A Ca-for-Ta substitution (Ca_Ta) in hexagonal TaSi2 (space group P6_222) (rich limits from the elemental reference phases or the onset of spontaneous vacancy formation, neglecting secondary compound phases) was studied in r2SCAN (remark: not checked against measurements), where its solution energy of Ca under Ta-rich conditions, relative to bulk Ca equals 3.02 eV and its solution energy of Ca under Si-rich conditions, relative to bulk Ca equals 1.64 eV.

Within PBEsol ΔSCF on r²SCAN+rVV10 geometries, a Cl atom (in Cl3Zr; bonded to Zr, and to Hf of the surface; one of 2 alike) of the adsorbed product of the step ZrCl4 → ZrCl3* + Cl* on bare monoclinic HfO2(-111) (coverage 0.76 per nm²) (remark: its lab check passed, but had no case like this; the product may have lower forms) is found to have a Cl 2p3/2 BE (vs. E_vac of the adsorbate-free surface, one-point calibration to experiment) of 204.46 eV.

A vacancy–Na defect pair (V_O–Na_Zn) in zincite (ZnO) (q = 0, S = 1/2, approximate Cs symmetry) was studied in DD-PBE0 on HSE06 geometries (remark: this charge is never the stable one), where its total sodium spin population equals 0.09 electrons, its total oxygen spin population equals 0.33 electrons and its total zinc spin population equals 0.58 electrons.

subsurface interstitial P under the Cu(100) surface (1.7 P atoms/nm², most stable site 2.15 to 4.3 Å deep) was studied in BEEF-vdW on rescaled rev-vdW-DF2 geometries (remark: the same calculation in rev-vdW-DF2 missed its lab check on pure metals), where its phosphorus absorption energy (gas reference: PH3 minus 3/2 H2, negative for exothermic uptake) equals 1.79 eV and its energy relative to adsorbed P equals 2.67 eV.